Calculated properties

Crystal & System & Method & Remark & ¹⁷O C_Q [MHz] \\
\hline
amorphous InGaZnO₄ with a low mass density of 5.24 g cm⁻³ & O atom (bonded to 3 In; 3.54 Å from the defect) at an O vacancy holding one H (charge +1; as H on metal; the missing O was bonded to 1 In and 2 Zn; nearest metals Zn at 1.8 Å, In at 2.2 Å, Zn at 2.9 Å, Ga at 3.1 Å and Ga at 3.2 Å) & LAK on r2SCAN geometries & such values missed their lab check; a learned potential made the glass & 4.44 \\